First-principles data

We ran PBE0 on a defect pair of substitutional Mg on the Al site and a vacant Al site (Mg_Al–Va_Al) in theta-alumina (remark: Mg_Al–v_Al(-3) may not be converged; Mg_Al–v_Al can rearrange into a lower defect) and found that its pair binding energy (Mg_Al′ + Va_Al′′ → (Mg_Al–Va_Al)′′′, positive = bound) is -0.54 eV. When a defect pair of substitutional Lu on the Hf site and a F interstitial defect (Lu_Hf–F_i) in monoclinic hafnium oxide (P2_1/c) is calculated with HSE (remark: Lu_Hf–F_i(+1) can rearrange into a lower defect; the host may rearrange around Lu_Hf–F_i(+1); a lower state of Lu_Hf–F_i(+1) may be missing; Lu_Hf–F_i can rearrange into a lower defect; F_i(+1) can rearrange into a lower defect; F_i can rearrange into a lower defect), the pair binding energy (Fermi level at the host's own trapped hole's level, positive = bound) is 0.73 eV. When a defect pair of substitutional C on the O site and substitutional Ga on the Si site (C_O–Ga_Si) in alpha-quartz silica is calculated with r²SCAN (remark: C_O–Ga_Si can rearrange into a lower defect), the pair binding energy (C_O^• + Ga_Si′ → (C_O–Ga_Si)^×, positive = bound) is 2.64 eV, the pair binding energy (C_O^× + Ga_Si′ → (C_O–Ga_Si)′, positive = bound) is 0.14 eV and the pair binding energy (C_O′ + Ga_Si′ → (C_O–Ga_Si)′′, positive = bound) is -0.71 eV. We ran PBE0 on a defect pair of substitutional Ta on the Zr site and an O self-interstitial (Ta_Zr–O_i) in monoclinic zirconia (P2_1/c) (remark: Ta_Zr–O_i(-2) is lower with its parts further apart) and found that its pair binding energy (Ta_Zr^× + O_i′′ → (Ta_Zr–O_i)′′, positive = bound) is 0.07 eV. We ran HSE on a defect pair of substitutional C on the N site and substitutional S on the N site (C_N–S_N) in wurtzite aluminum nitride and found that its pair binding energy (C_N^• + S_N^• → (C_N–S_N)^••, positive = bound) is -0.06 eV, its pair binding energy (C_N^× + S_N^• → (C_N–S_N)^•, positive = bound) is 0.25 eV and its pair binding energy (C_N′ + S_N^• → (C_N–S_N)^×, positive = bound) is 0.58 eV. When a defect pair of substitutional Al on the Si site and substitutional Mg on the Si site (Al_Si–Mg_Si) in 4H-silicon carbide is calculated with HSE, the pair binding energy (Al_Si′ + Mg_Si^• → (Al_Si–Mg_Si)^×, positive = bound) is 0.39 eV, the pair binding energy (Al_Si′ + Mg_Si^× → (Al_Si–Mg_Si)′, positive = bound) is 0.06 eV, the pair binding energy (Al_Si′ + Mg_Si′ → (Al_Si–Mg_Si)′′, positive = bound) is -0.28 eV and the pair binding energy (Al_Si′ + Mg_Si′′ → (Al_Si–Mg_Si)′′′, positive = bound) is -0.95 eV. When a defect pair of substitutional B on the Ga site and substitutional Ge on the Ga site (B_Ga–Ge_Ga) in α-gallium nitride is calculated with HSE, the pair binding energy (B_Ga^× + Ge_Ga^• → (B_Ga–Ge_Ga)^•, positive = bound) is -0.03 eV.